Computed values

Mn_V in orthorhombic AlVZnO4 (Imma) (1 in every 4 substituted) was studied in r2SCAN, where its DOS within ~0.4 eV of EF equals 0.169 states/eV per atom, its spin polarization near EF equals 99.99 %, its net magnetic moment of the simulation cell (spin only) equals 10 μ_B and its maximum atom-resolved spin moment equals 3.491 μ_B.
Within r2SCAN+D3(BJ), a 2D slab of monoclinic Pt2HfS2Se4 (C2/m) (2-layer slab) is found to have a reciprocal of the direction-averaged inverse hole effective mass of 2.256 mₑ.
Within PBEsol+DMFT, monoclinic WNiLaNaO6 (P2_1/m) is found to have a largest screened d-shell local moment in the paramagnetic phase of 1.840 μ_B and a maximum short-time (τ = 0) d-shell moment of 1.891 μ_B.
hexagonal TaLiO2 (P6_3/mmc) was studied in TASK, where its electron effective mass equals 1.44 mₑ.
Neutral Ru_Al in cubic Al12Ru (Im-3) (Al-rich limit, 26-atom supercell) was studied in PBEsol, where its formation energy equals 1.5 eV.
Within r2SCAN, neutral V_Ir in rhombohedral ZnIr3Y2 (R-3m) (24-atom supercell) is found to have a DOS within ~0.4 eV of EF of 0.622 states/eV per atom.
Within PBEsol, monoclinic Hg2MgSeTe2 (Cm) is found to have a G_VRH of 13.07 GPa, a polycrystalline Young's modulus (Hill) of 35.53 GPa, a Poisson's ratio (Hill) of 0.359, a vL (polycrystal) of 3.009 km s⁻¹, a vt (polycrystal) of 1.410 km s⁻¹ and a Debye temperature from elastic wave velocities of 148.9 K.
Within r2SCAN+SOC, Si_Cu (site 1 of 2) in orthorhombic Cu3SbS4 (Pmn2_1) (1 in every 12 substituted) is found to have a DOS within ~0.4 eV of EF of 0.430 states/eV per atom.
Within r2SCAN+rVV10, the (100) surface of CaNi2O5 (Pmmn) (8.9 Å film) is found to have a net magnetization of 0.2 μB/atom.
Within MACE-MPA-0 (machine-learned potential), Mn_Fe in tetragonal Au2Pd5Fe (I4/mmm) (1 in every 4 substituted) is found to have a ΔE_sub of -0.8 eV.
Pd_In in corundum-type In2O3 (1 in every 12 substituted) was studied in PBEsol, where its ΔE_sub equals 3.9 eV.
Within LDA, Al_Hg in trigonal Zn2HgS2Se (P3m1) (1 in every 4 substituted) is found to have a calculated widest band gap in the vicinity of the Fermi level of 0.953 eV and a calculated gap between the highest occupied and lowest unoccupied levels of 0.000 eV.